- W6NbCN6 [P3m1], As(N) (site 4 of 6), 4.17% As: DFT-PBEsol (remark: doubtful: this method may have relaxed the cell to another structure than the given one) density of electronic states g(E) within roughly 0.4 eV on either side of the Fermi level 0.394 states/eV per atom
- (100) CoTe2 surface [C2/m], 9.6 Å film: MS-PBEl work function φ 4.8 eV
- (110) antifluorite Rb2O surface, 19.0 Å film: TM ionization potential (IP) 2.2 eV
- rock-salt PbSe, Zn(Pb), 1 in 16: hybrid DFT (HSE06) (remark: doubtful: it includes the strain energy of another functional's geometry) substitution energy 0.3 eV
- (10-10) Zn3Ni2IrLa3 surface [P-62m], 12.3 Å film: vdW-DF-cx density of electronic states g(E) within roughly 0.2 eV on either side of the Fermi level 0.715 states/eV per atom
- (001) Sc2Se3 surface [Fddd], 17.1 Å film: N12 electron affinity 4.2 eV
- Ni3Nb2Si Laves phase: DFT (r2SCAN) lattice parameter along the a axis 4.826 Å, length of lattice vector c 7.641 Å
- Ni2Cu2Al3 [R3m], (11-20) surface, 6.7 Å film: hybrid DFT (HSE06) work function φ 4.2 eV
- MnSc2S4 [C2/m], As(S) (4-fold site), 1 in 16: DFT (LDA) total magnetization of the cell 0.910 Bohr magnetons, largest local spin magnetic moment μ_spin 4.522 Bohr magnetons
- Zr2B [C2/m]: SevenNet-l3i5 (machine-learned potential) G_VRH 51.07 GPa, Young's modulus (Voigt–Reuss–Hill average) 134.4 GPa, VRH Poisson's ratio 0.317, longitudinal sound velocity vl (polycrystalline) 5.525 km s⁻¹, aggregate shear-wave velocity VS 2.863 km s⁻¹, Debye temperature ΘD from the average sound velocity 369.8 K
- Bi3S4 [R-3m], Se substituting for S (3-fold site), 1 in 16: HISS density of electronic states g(E) within roughly 0.4 eV on either side of the Fermi level 0.285 states/eV per atom
- pyrochlore V2Y2O7, Hf(V), 1 in 8: DFT (r2SCAN) density of electronic states g(E) within roughly 0.4 eV on either side of the Fermi level 0.179 states/eV per atom, degree of spin polarisation around EF 99.88 %, total magnetization of the cell 7 Bohr magnetons, largest local spin magnetic moment μ_spin 0.922 Bohr magnetons